Calculated properties

A neutral Y-on-Mg antisite (site 2 of 3) in CaMg5Y4 (P4/mmm, #123) (40-atom cell, from the pure elements) was studied in r2SCAN, where its energy of formation equals 0.92 eV.
A neutral missing S atom (next to 1 Cu, 2 In and 1 Sn) in AgCuIn2Sn2S8 (Imm2, #44) (28-atom cell, from the pure elements) was studied in SCAN+rVV10 (remark: doubtful: it includes the strain energy of another functional's geometry), where its energy of formation equals 2.39 eV.
Within HSE06, a neutral Te vacancy (site 2 of 3) in W2V2S5Te3 (P3m1) (36-atom cell, from the pure elements) (remark: doubtful: it includes the strain energy of another functional's geometry) is found to have an energy of formation of 1.88 eV.
Within BLYP, a neutral Ge-on-Zn antisite (4-fold site) in Zn4SnGeO8 (C2/m, #12) (28-atom cell, from the pure elements) (remark: doubtful: it includes the strain energy of another functional's geometry) is found to have an energy of formation of 2.53 eV.
Within WC, a neutral missing Hf atom (8-fold site) in a sheet of Hf3Se2 (20-atom cell, Hf-rich) (remark: doubtful: it includes the strain energy of another functional's geometry) is found to have an energy of formation of 1.98 eV.
A neutral Au vacancy in Sr2AuIn3 (Cm) (24-atom cell, from the pure elements) was studied in PET-OMat-S (machine-learned potential), where its energy of formation equals 1.68 eV.
Within LDA, a neutral Cs vacancy in Cs2NbBr2I4 (I4/mmm) (36-atom cell, from the pure elements) (remark: doubtful: it includes the strain energy of another functional's geometry) is found to have an energy of formation of 3.49 eV.
A neutral Sr-on-La antisite in SrLaPSe (R3m, #160) (28-atom cell, from the pure elements) was studied in PBEsol, where its energy of formation equals 1.66 eV.
Within r2SCAN, a neutral Ni vacancy in SrNi2V2O8 (R-3) (52-atom cell, from the pure elements) is found to have an energy of formation of 4.05 eV.
A neutral Hf vacancy in Hf2Sn3S10 (P-3m1) (45-atom cell, from the pure elements) was studied in PET-OMAD-S+D3(BJ) (machine-learned potential), where its energy of formation equals 7.20 eV.
Within r2SCAN, a neutral missing Zn atom (site 5 of 6) in ScNi2Zn10 (P-1, #2) (26-atom cell, from the pure elements) is found to have an energy of formation of 1.15 eV.
A neutral Pd-on-Bi antisite in CaPd3Bi (Imma, #74) (30-atom cell, from the pure elements) was studied in optB88-vdW (remark: doubtful: it includes the strain energy of another functional's geometry), where its energy of formation equals -0.19 eV.
Within PBEsol, a neutral O interstitial in Ga4P3As (Cc) (32-atom cell, from the pure elements) is found to have an energy of formation of -1.41 eV.
Within HSE06, a neutral Cu-on-Sr antisite in SrCuBiS3 (Cmcm, #63) (36-atom cell, from the pure elements) (remark: doubtful: it includes the strain energy of another functional's geometry) is found to have an energy of formation of 5.52 eV.
A neutral La-on-Ca antisite (next to 12 Ca) in Ca3La2 (R-3m) (35-atom cell, Ca-rich) was studied in LDA (remark: doubtful: it includes the strain energy of another functional's geometry), where its energy of formation equals 0.35 eV.
The neutral O interstitial in SnZnSe2 (Pmmn, #59) (32-atom cell, from the pure elements) was studied in rMS-RPBEl (remark: doubtful: it includes the strain energy of another functional's geometry), where its energy of formation equals -0.29 eV.